Simulation summary

amorphous SiO2 with 4.1 OH per nm², etch step (*O)2Si(OH)2 + H2O(g) → (*O)Si(OH)3 + *OH (H2O breaking the Si-O back bond, with a neighbouring group of the surface as the proton's relay; once the site has reacted with 1 H2O), at the Si that starts bonded to O at 1.61, O at 1.63, O at 1.63 and O at 1.63 Å, whose 1.63 Å bond breaks, 1.45 nm² cell / transition-state theory on rev-vdW-DF2//r²SCAN+rVV10 (remark: r2SCAN+rVV10 missed its lab check on barriers; one patch of a glass that a learned potential made; one site of one small amorphous model; the surface is metastable, as it has a lower form) / log10 of the rate of passage through the TS in s⁻¹ per free site from the gas-phase reactant at 1 Torr and 250 °C: -8.8 / log10 of the rate of passage through the TS in s⁻¹ per free site from the gas-phase reactant at 1 Torr and 600 °C: -4.8 / log10 of the elementary-step rate constant in s⁻¹ from the adsorbed state at T = 25 °C: -16.6 / log10 of the elementary-step rate constant in s⁻¹ from the adsorbed state at T = 250 °C: -4.6 / log10 of the elementary-step rate constant in s⁻¹ from the adsorbed state at T = 600 °C: 1.7
Si(100)-(2×1), with one H on each dimer atom, etch step (*Si)2(*SiH)SiH + NF2(g) → (*Si)2(*SiH)Si• + NHF2(g) (NF2• taking H), 1.18 nm² cell / transition-state theory on HSE06-D3(BJ)//r²SCAN+rVV10 with a ωB97M-V cluster correction (remark: r2SCAN+rVV10 missed its lab check on barriers; semilocal DFT tends to lower or remove radicals' barriers) / log10 of the rate of passage through the TS in s⁻¹ per free site from the gas-phase reactant at 1 Torr and 25 °C: -7.3 / log10 of the rate of passage through the TS in s⁻¹ per free site from the gas-phase reactant at 1 Torr and 250 °C: -3.0 / log10 of the rate of passage through the TS in s⁻¹ per free site from the gas-phase reactant at 1 Torr and 600 °C: -0.6 / log10 of the elementary-step rate constant in s⁻¹ from the adsorbed state at T = 25 °C: 1.3